Calculated properties

When a surface Si atom (bonded to H and 3 Si; level with the surface's top heavy atom; one of 9 alike) of Si(111) surface with each outermost Si atom capped by one H atom is calculated with PBEsol ΔSCF on r2SCAN+rVV10 geometries, the Si 2p3/2 CEBE (vs. vacuum, calibrated to one measured line) is 104.27 eV and the XPS chemical shift of Si 2p3/2 from the substrate component is 0.15 eV.
We ran r2SCAN ΔSCF on r2SCAN+rVV10 geometries on a surface Si atom (bonded to 4 O; 2.9 Å below the surface's top heavy atom; one of 4 alike) of (101)-oriented α-cristobalite SiO2 with 4.9 × 10¹⁴ surface F atoms/cm² (remark: its lab check passed, but had no case like this) and found that its Si 2p3/2 CEBE (vs. vacuum, calibrated to one measured line) is 109.77 eV.
When a Si atom (bonded to N and 3 C; one of 2 alike) of intact adsorbed SiMe3(NHSiMe3) on bare monoclinic HfO2(-111) (coverage 0.76 per nm²) is calculated with PBEsol ΔSCF on r2SCAN+rVV10 geometries (remark: its lab check passed, but had no case like this; at best metastable, as a reacted form is lower), the silicon 2p3/2 ionisation energy referred to the adsorbate-free surface's vacuum level after calibration against a single measured line is 106.32 eV.
When a surface Si atom (bonded to 3 Co and 2 Si, and to N of the adsorbate; 0.1 Å above the adsorbate-free surface's top heavy atom; one of 3 alike) beside intact adsorbed Hf(NMe2)4 on CoSi2(111) (bare, Si-Co-Si termination) (coverage 0.91 per nm²) is calculated with PBEsol ΔSCF on r2SCAN+rVV10 geometries (remark: its lab check passed, but had no case like this), the Si 2p3/2 BE (vs. E_F, one-point calibration to experiment) is 99.53 eV and the XPS chemical shift of Si 2p3/2 from the substrate component is -0.04 eV.
When a surface Si atom (bonded to Si and 4 Ti, and to O and Mo of the adsorbate; 0.1 Å below the adsorbate-free surface's top heavy atom) beside intact adsorbed MoO2Cl2 on TiSi2(001) (Strukturbericht C54, clean surface) (coverage 0.64 per nm²) is calculated with r2SCAN ΔSCF on r2SCAN+rVV10 geometries (remark: its lab check passed, but had no case like this; the thin slab distorts; the surface is metastable, as it has a lower form; partly dissociated, with a bond stretched by over 18%; at best metastable, as a reacted form is lower), the Si 2p3/2 BE (vs. E_F, one-point calibration to experiment) is 99.55 eV, the XPS chemical shift of Si 2p3/2 from the substrate component is 0.57 eV, the ΔBE_initial(Si 2p3/2) vs. substrate peak is 0.35 eV and the Si 2p3/2 final-state shift vs. the substrate line is 0.22 eV.
When a Si atom (bonded to 2 H and N, and to 2 Ni and Si of the surface) of intact adsorbed SiH3(NiPr2) on bare NiSi(010), in the setting Pnma, whose b is the shortest axis (coverage 0.89 per nm²) is calculated with PBEsol ΔSCF on r2SCAN+rVV10 geometries (remark: its lab check passed, but had no case like this; the thin slab distorts; the surface is metastable, as it has a lower form), the Si 2p3/2 BE (vs. E_F, one-point calibration to experiment) is 100.89 eV and the XPS chemical shift of Si 2p3/2 from the substrate component is 1.12 eV.
We ran r2SCAN ΔSCF on r2SCAN+rVV10 geometries on a surface Si atom (bonded to 3 N and H; 0.3 Å below the adsorbate-free surface's top heavy atom) beside intact adsorbed SiH4 on bare β-Si3N4 (0001) surface (coverage 0.67 per nm²) (remark: its lab check passed, but had no case like this; the surface is metastable, as it has a lower form; at best metastable, as a reacted form is lower) and found that its silicon 2p3/2 ionisation energy referred to the adsorbate-free surface's vacuum level after calibration against a single measured line is 106.92 eV, its XPS chemical shift of Si 2p3/2 from the substrate component is 0.11 eV, its ΔBE_initial(Si 2p3/2) vs. substrate peak is 0.20 eV and its Si 2p3/2 final-state shift vs. the substrate line is -0.09 eV.
We ran PBEsol ΔSCF on r2SCAN+rVV10 geometries on a Si atom (in H3NSi3; bonded to H and N, and to 2 Ir of the surface; one of 2 alike) of reacted trisilylamine (split into H3NSi3 (on Ir) and 6 × H (on Ir)) on bare Ir(111) slab (coverage 0.98 per nm²) (remark: its lab check passed, but had no case like this; other products may be lower) and found that its Si 2p3/2 BE (vs. E_F, one-point calibration to experiment) is 100.24 eV.
We ran r2SCAN ΔSCF on r2SCAN+rVV10 geometries on a Si atom (bonded to 2 H and 2 Cl) of intact adsorbed SiH2Cl2 on bare RuAl(110) (coverage 1.00 per nm²) (remark: its lab check passed, but had no case like this; at best metastable, as a reacted form is lower) and found that its Si 2p3/2 BE (vs. E_F, one-point calibration to experiment) is 102.48 eV.
We ran RPBE ΔSCF on r2SCAN+rVV10 geometries on a Si atom (in ClH2Si; bonded to 2 H and Cl, and to Ta of the surface) of reacted SiH2Cl2 (split into ClH2Si (on Ta) and Cl (on Ta)) on distorted, bare (100) slab of cubic TaN (coverage 0.65 per nm²) (remark: its lab check passed, but had no case like this; the thin slab distorts; the surface is metastable, as it has a lower form; the slab is probably too thin, so it may be 0.4 eV off; other products may be lower) and found that its Si 2p3/2 BE (vs. E_F, one-point calibration to experiment) is 100.50 eV.
We ran HSE06 ΔSCF on r2SCAN+rVV10 geometries on a Si atom (in ClH2Si; bonded to 2 H and Cl, and to O of the surface) of reacted SiH2Cl2 (split into ClH2Si (on O) and Cl (on Ga)) on non-crystalline InGaZnO4 carrying 6.9 OH per nm² of surface (coverage 0.86 per nm²) (remark: its lab check passed, but had no case like this; one small patch, and a learned potential made the glass; the surface is metastable, as it has a lower form; other products may be lower) and found that its silicon 2p3/2 ionisation energy referred to the adsorbate-free surface's vacuum level after calibration against a single measured line is 106.86 eV.
We ran r2SCAN ΔSCF on r2SCAN+rVV10 geometries on a Si atom (bonded to 2 Cl, and to 3 Rh of the surface) of intact adsorbed SiCl2 on bare Rh(111) slab (coverage 1.01 per nm²) (remark: its lab check passed, but had no case like this; at best metastable, as a reacted form is lower) and found that its Si 2p3/2 BE (vs. E_F, one-point calibration to experiment) is 100.29 eV.